First-principles data

Crystal & System & Functional & Remark & Result \\
\hline
methylated a-SiO2 slab modeling SiOCH, bearing 2.8 Si-CH3 groups and 1.4 OH groups per nm² & reaction [C2H3O2]* + MoO2Cl2 → Cl* + [C2H3O2]MoO2Cl at a full inhibitor layer of acetic acid (bound by AcOH + OH* → C2H3O2* + H2O; 0.7 per nm²), simulation cell cross-section 1.45 nm² & optB88-vdW//r2SCAN+rVV10 & not checked against measurements; an unconfirmed saddle; one patch of a glass that a learned potential made; the slab may have a lower form & apparent activation energy relative to the separated reactants 0.74 eV; E_TS − E_IS, with the adsorbed state as initial state (IS) 1.36 eV \\
bare W(110) & reaction AlEt3 → AlEt2* + Et* (AlEt3 = triethylaluminium), 1.13 nm² cell & r2SCAN+rVV10 & this method missed its lab check on barriers; a lower path may exist; the saddle may be that of another motion & apparent activation energy relative to the separated reactants -2.72 eV; largest step barrier relative to a minimum on the path 0.16 eV \\
bare TiN(100) & reaction [C4H9N]H* + Ru(EtCp)2 → [C4H9N]Ru(EtCp)* + EtCpH (Ru(EtCp)2 = bis(ethylcyclopentadienyl)ruthenium) at a full inhibitor layer of butylamine (bound by BuNH2 → C4H10N* + ½ H2; 5.6 per nm²), less one molecule per cell,, 1.78 nm² cell & r2SCAN+rVV10 & not checked against measurements; a lower path may exist; from a constrained structure, not a true saddle & apparent activation energy relative to the separated reactants 5.48 eV; E_TS − E_IS, with the adsorbed state as initial state (IS) 6.37 eV \\
bare (0001) face of ruthenium & reaction RuO4 → RuO4* (between the inhibitors) at a full inhibitor layer of butanethiol (bound by BuSH → C4H9S* + ½ H2; 5.7 per nm²), simulation cell cross-section 1.57 nm² & rev-vdW-DF2//r2SCAN+rVV10 & not checked against measurements; the inhibitors move aside, over an unknown barrier; the top may be a constrained point on the way into the layer & apparent activation energy relative to the separated reactants 0.52 eV \\
amorphous HfO2 with 6.7 OH/nm² & reaction O-H* + HfCp(NMe2)3 → O-Hf(C5H5)(NMe2)2* + HNMe2 (HfCp(NMe2)3 = (cyclopentadienyl)tris(dimethylamido)hafnium) at a full inhibitor layer of HCOOH (bound by HCOOH + OH* → CHO2* + H2O; 6.7 per nm²), less one molecule per cell,, simulation cell cross-section 1.19 nm² & rev-vdW-DF2//r2SCAN+rVV10 & not checked against measurements; a lower path may exist; a surface atom is drawn up, over an unknown barrier; one patch of a glass that a learned potential made; other bonds change too; the top may be a constrained point on the way into the layer & apparent activation energy relative to the separated reactants 1.24 eV; shift of the transition-state energy by the inhibitor, inhibited less uninhibited surface, each at its best site 2.64 eV \\
amorphous Al2O3 with 7.2 OH/nm² & reaction O-[C4H12NSi]* + MoCp2H2 → O-MoH(C5H5)2* + [C4H12NSi]H (MoCp2H2 = bis(cyclopentadienyl)dihydridomolybdenum) at a full inhibitor layer of bis(dimethylamino)dimethylsilane (bound by SiMe2(NMe2)2 + H* → SiC4H12N* + C2H7N; 1.8 per nm²), simulation cell cross-section 1.11 nm² & ωB97M-V//r2SCAN+rVV10 & not checked against measurements; from a constrained structure, not a true saddle; one patch of a glass that a learned potential made; the slab has a lower form; the true top may be higher & apparent activation energy relative to the separated reactants 2.11 eV; E_TS − E_IS, with the adsorbed state as initial state (IS) 2.80 eV \\
amorphous Si3N4 with 4.3×10¹⁴ cm⁻² NH2 and 4.3×10¹⁴ cm⁻² NH & reaction N-H* + MoO2Cl2 → N-MoO2Cl* + HCl at a full inhibitor layer of benzoic acid (bound by PhCOOH + NH2* → C7H5O2* + NH3; 4.3 per nm²), less one molecule per cell,, simulation cell cross-section 1.16 nm² & optB88-vdW//r2SCAN+rVV10 & not checked against measurements; an unconfirmed saddle; its edge-sharing tetrahedra may be unusually reactive; one patch of a glass that a learned potential made; the slab has a lower form & apparent activation energy relative to the separated reactants 0.46 eV; E_TS − E_IS, with the adsorbed state as initial state (IS) 1.23 eV \\